compound & symmetry & method & remark & ΔH$_{mix}$ from the I4/mmm end members In and Ge [meV/atom] \\
\hline
InGe & #123 & GGA-PBEsol & doubtful: the k-mesh, or the interpolation on it, may be too coarse & 43.76 \\